First-principles data

HSE06 gives Ag2CdSiSTe3 (space group P1) (P1 order with 50% unlike pairs) a formation energy of -0.32 eV per atom.
r²SCAN gives TaCoSi (space group Pnma, No. 62) a formation energy of -0.68 eV per atom.